Calculated properties

As4S3Se3 (space group Cm, No. 8), 2D sheet, 2 layers
functional: r2SCAN+rVV10
remark: doubtful
conduction band minimum below the vacuum level: 4.23 eV

Li3Ag3Cl5Br (space group P3m1, No. 156), magnesium atom occupying a silver lattice site (site 1 of 3), 1 in 9
functional: GGA-PBEsol
cell parameter a: 3.720 Å
lattice constant c: 19.02 Å
average distance from the dopant site to its 6 nearest neighbors: 2.640 Å
volume change per atom: 1.131 %

Sc3InN4 (100) (space group I4/mmm, No. 139), 6.8 Å film
functional: r²SCAN
surface formation energy: 1.23 J/m²

ZrWN2 (space group P-6m2, No. 187), tin atom occupying a zirconium lattice site, 25% Sn
functional: GGA-PBEsol
electronic DOS in a window of about ±0.4 eV centered on the Fermi energy: 0.401 states/eV per atom

BeGePAs (11-20) (space group R3m, No. 160), 7.5 Å film
functional: GGA-PBEsol
conduction band minimum below the vacuum level: 4.85 eV

SrZn4Cu (space group Cmmm, No. 65)
functional: GGA-PBEsol
atomic volume: 17.3 Å^3/atom

MgCdZn2S4 (space group R3m, No. 160), indium atom occupying a zinc lattice site (site 2 of 2), 1 in 8
functional: SevenNet-0 (machine-learned potential)
energy of substitution: 0.41 eV

Cd2SSe (space group P3m1, No. 156), arsenic atom occupying a sulfur lattice site (site 2 of 2), 12.5% As
functional: HSE
calculated largest energy gap near the Fermi level: 1.470 eV
calculated HOMO-LUMO gap: 0.000 eV